According to r2SCAN meta-GGA, Ca2ZrO3 [P63/mmc] has a net moment of 0.0 μB per atom.
According to r2SCAN meta-GGA, monoclinic Mo3RbO6 [P21/m, no. 11] has a shear modulus of 41 GPa and a Young's modulus of 104 GPa.
According to r2SCAN meta-GGA, Ti6Al4N3 [R-3m] has a net moment of 0.0 μB per atom.
According to r2SCAN+rVV10, monoclinic W6Ta14AsS39 [Pm, no. 6] has a computed band gap of 0.0 eV.
At the r2SCAN meta-GGA level, the (1 0 0) face of cubic AuCu4Y [F-43m, no. 216] shows a surface energy of 1.6 J/m².
At the r2SCAN meta-GGA level, tetragonal Bi3Y4As [P4/nmm, no. 129] shows a volume of 30 Å³ per atom.
At the r2SCAN+rVV10 level, Al2Cr2Se5 [P63/mmc] shows an energy of formation of -0.8 eV per atom.
At the HSE06 hybrid DFT level, monoclinic Nb6I13F [Cc, no. 9] shows a computed least direct gap of 0.99 eV and a computed band gap with spin-orbit coupling of 0.91 eV.
At the r2SCAN meta-GGA level, Ba4La2Cu5TaO14 [P4/mbm] shows a volume of 14 Å³ per atom.
At the a learned potential, on a structure that the potential relaxed and DFT didn't level, tetragonal Ta15HfAsS3 [P4mm, no. 99] shows a volume by a learned potential, on a structure that it relaxed and DFT didn't of 17.71 Å³ per atom, a formation energy by a learned potential, on a structure that it relaxed and DFT didn't of -0.423 eV per atom and an energy above rivals by a learned potential, on a structure that it relaxed and DFT didn't of 78 meV per atom.
At the HSE06 hybrid DFT level, trigonal Y2O2Se [P-3m1, no. 164] shows a computed least direct gap of 3.40 eV and a computed band gap with spin-orbit coupling of 3.04 eV.
According to r2SCAN meta-GGA, tetragonal Pt20Co4SiP3 [P4/mmm, no. 123] has a largest atomic moment of 2.42 μB, a magnetisation of 0.00 T, a size of the spin polarisation at Fermi level of 0.00 % and a lead of parallel spins over the best other order of -9 meV per magnetic atom.
At the r2SCAN meta-GGA level, hexagonal Ta3SnO6 [P63, no. 173] shows a net moment of 0.0 μB per atom.
According to r2SCAN meta-GGA, the (110) surface of CuGaAl [F-43m] has a work function of 4.6 eV.
According to r2SCAN+rVV10, the (1 1 0) face of orthorhombic SnCd2GeN4 [Pmn21, no. 31] has a surface energy of 1.5 J/m².
According to r2SCAN+rVV10, monoclinic Th3CdGdCa4Br23 [Pm, no. 6] has an energy of formation of -2.0 eV per atom.
At the r2SCAN+rVV10 level, the (021) surface of PbVO3(OH) [Pc] shows a surface energy of 0.4 J/m².
At the r2SCAN meta-GGA level, triclinic Mn4Y3CaSrNaK2O16 [P-1, no. 2] (remark: the magnetic order is undecided) shows a net moment of 0.4 μB per atom.
At the r2SCAN meta-GGA level, rhombohedral BaMg2As2O8 [R-3, no. 148] shows a bulk modulus of 65 GPa.
According to HSE06 hybrid DFT, Na2MgCl4 [Pbam] has a computed least direct gap of 6.48 eV.
At the r2SCANh level, GaSiS3 [P1] shows a net moment of 0.0 μB per atom.
According to DFT (PBEsol), the (11-20) face of C14 Al2Hf [P63/mmc, no. 194] has a surface energy of 1.8 J/m².
According to rev-vdW-DF2, orthorhombic MoWS4 [Pnma, no. 62] has a net moment of 0.0 μB per atom.
According to r2SCAN meta-GGA, the (0 1 0) face of monoclinic HfLuLaCaO6 [Pc, no. 7] has a surface energy of 1.3 J/m².
According to HSE06 hybrid DFT, tetragonal Sn2GeSi [I-42d, no. 122] has an energy of formation of 0.1 eV per atom.
According to r2SCAN meta-GGA, the (1 0 0) face of tetragonal IrNiTbAs2 [P4/nmm, no. 129] (NM calculation) has a work function of 4.3 eV.
At the r2SCANh level, triclinic Sn8PdZn15O32 [P-1, no. 2] shows a volume of 12 Å³ per atom.
At the HISS level, orthorhombic CdLi2GeO4 [Pmn21, no. 31] shows a computed band gap by HISS of 5.11 eV and a computed excess of the least direct gap over the band gap by HISS of 0.16 eV.
According to HSEsol, cubic GaIn8Ag7Cs16Cl48 [Fm-3m, no. 225] has a computed band gap of 2.2 eV.
According to r2SCAN meta-GGA, the (12-31) face of trigonal SnGa2Sr3Ge3O14 [P321, no. 150] (remark: may be polar) has a surface energy of 1.3 J/m².
At the DFT (PBEsol) level, trigonal Hf3InRb4SbO12 [P3m1, no. 156] shows a bulk modulus of 145 GPa.
According to r2SCAN meta-GGA, orthorhombic TaZr5Sb3 [Immm, no. 71] has a net moment of 0.0 μB per atom.